First-principles data

Task: estimate the the RPA on the spins' coupling (on r2SCAN+U's orbitals) result for defect chalcopyrite manganese selenogallate (u: 2.0) (remark: too small to rank the orders).
Answer: lead of parallel spins by the RPA 0.0 meV per magnetic atom

Q: What does the RPA on the spins' coupling (on r2SCAN+U's orbitals) give for MnTaOF5·4H2O in P21 (remark: too small to rank the orders)?
A: The lead of parallel spins by the RPA is 0.0 meV per magnetic atom.

Task: estimate the the RPA on the spins' coupling (on r2SCAN+U's orbitals) result for Sr₂MnSn₂O₈ in C2/m.
Answer: lead of parallel spins by the RPA -6 meV per magnetic atom

Q: What does the RPA on the spins' coupling (on r2SCAN+U's orbitals) give for rhombohedral lanthanum iron oxide?
A: The lead of parallel spins by the RPA is -215 meV per magnetic atom and the coupling across one anion by the RPA is -35.9 meV.

Q: What does the RPA on the spins' coupling (on r2SCAN+U's orbitals) give for V3O5 in P2/c (remark: too small to rank the orders)?
A: The lead of parallel spins by the RPA is 1 meV per magnetic atom.

Q: What does the RPA on the spins' coupling (on r2SCAN+U's orbitals) give for vanadium(II) oxide in Pmmn?
A: The lead of parallel spins by the RPA is -404 meV per magnetic atom.

Q: What does the RPA on the spins' coupling (on r2SCAN+U's orbitals) give for CdNi₂TeO₆ in R3?
A: The lead of parallel spins by the RPA is -29 meV per magnetic atom.

Task: estimate the the RPA on the spins' coupling (on r2SCAN+U's orbitals) result for VSb₄O₁₂ in P1 (remark: too small to rank the orders).
Answer: lead of parallel spins by the RPA 0.0 meV per magnetic atom

Q: What does the RPA on the spins' coupling (on r2SCAN+U's orbitals) give for Li2Fe5Si5O16 in P1?
A: The lead of parallel spins by the RPA is -14 meV per magnetic atom.

Task: estimate the the RPA on the spins' coupling (on r2SCAN+U's orbitals) result for LuMoO₄ in C2/c.
Answer: lead of parallel spins by the RPA -4 meV per magnetic atom

Task: estimate the the RPA on the spins' coupling (on r2SCAN+U's orbitals) result for rutile-type cobaltous fluoride.
Answer: lead of parallel spins by the RPA -8 meV per magnetic atom and coupling across one anion by the RPA -1.0 meV

Q: What does the RPA on the spins' coupling (on r2SCAN+U's orbitals) give for Ni2FeSbO6 in R3?
A: The lead of parallel spins by the RPA is -26 meV per magnetic atom.

Task: estimate the the RPA on the spins' coupling (on r2SCAN+U's orbitals) result for α-sodium ferrite (remark: too small to rank the orders).
Answer: lead of parallel spins by the RPA -1 meV per magnetic atom

Task: estimate the the RPA on the spins' coupling (on r2SCAN+U's orbitals) result for CaCo4(TeO3)4Cl2 in C2/c (remark: too small to rank the orders).
Answer: lead of parallel spins by the RPA -4 meV per magnetic atom

Task: estimate the the RPA on the spins' coupling (on r2SCAN+U's orbitals) result for MgMo₂O₄ in Fd3̄m.
Answer: lead of parallel spins by the RPA -328 meV per magnetic atom

Task: estimate the the RPA on the spins' coupling (on r2SCAN+U's orbitals) result for Fe₇Ti₅O₁₈ in P1.
Answer: lead of parallel spins by the RPA -44 meV per magnetic atom